Calculated properties

reaction Rh(C2H4)2(Cp)* → Rh(C2H4)2* + (Cp)* on Rh(211) precovered with 1.7 (Cp) per nm², slab cell with a surface area of 1.78 nm² by harmonic transition-state theory on optB88-vdW//rev-vdW-DF2 (remark: the same calculation in rev-vdW-DF2 missed its lab check on clean surfaces' barriers; the saddle has no imaginary mode on a rigid slab; the search may have missed a lower arrangement of the layer; the saddle is mainly another motion than the bond's breaking; may be too fast, as any rise to the separated fragments isn't counted) => log10 of the reaction probability per collision from the gas (300 °C, if the layer doesn't block it) 0.0
CH3CH(CH3)OH* dissociation to CH3CH(CH3)O* + H* on O/Ru(0001) with 9.8 O atoms/nm², slab cell with a surface area of 1.02 nm² by harmonic transition-state theory on r2SCAN+rVV10//rev-vdW-DF2 (remark: the same calculation in rev-vdW-DF2 missed its lab check on clean surfaces' barriers; any barrier to entering the layer is left out; may be too fast, as any rise to the separated fragments isn't counted) => log10 of the reaction probability per collision from the gas (300 °C, if the layer doesn't block it) -2.7
the reaction MoOCl4* → MoOCl3* + Cl* on Mo(110) precovered with 14.3 Al per nm², 1.12 nm² cell by harmonic transition-state theory on rev-vdW-DF2 (remark: this method missed its lab check on clean surfaces' barriers; may be too fast, as any rise to the separated fragments isn't counted) => log10 of the reaction probability per collision from the gas (300 °C) 0.0
surface reaction HCOOH* → HCOO* + H* over Ir(211) in the presence of 1.6 adsorbed acac groups per nm², 1.82 nm² cell, acac: acetylacetonate by harmonic transition-state theory on r2SCAN+rVV10//rev-vdW-DF2 (remark: the same calculation in rev-vdW-DF2 missed its lab check on clean surfaces' barriers; the layer has a lower arrangement that the search missed; counts from the reactant's rearranged layer; the top may be too high, as its layer is in a higher form than the reactant's; the search may have missed a lower arrangement of the layer; any barrier to entering the layer is left out) => log10 of the reaction probability per collision from the gas (300 °C, if the layer doesn't block it) 0.0
CH3C(CH2)CH3* dissociating to CH3C(CH2)CH2* + H* on Al/Cu-terminated θ-CuAl2(101) by harmonic transition-state theory on RPBE//rev-vdW-DF2 => log10 of the reaction probability per collision from the gas (300 °C) -10.8
the reaction Ni(acac)2* → Ni(CH3C(O)CC(CH3)O)(acac)* + H* on Al/Ni-terminated NiAl(110) precovered with 3.0 C2H5 per nm², 1.64 nm² cell, acac: acetylacetonate by harmonic transition-state theory on optB88-vdW//rev-vdW-DF2 (remark: the same calculation in rev-vdW-DF2 missed its lab check on clean surfaces' barriers; any barrier to entering the layer is left out; may be too fast, as any rise to the separated fragments isn't counted) => log10 of the reaction probability per collision from the gas (300 °C, if the layer doesn't block it) -3.6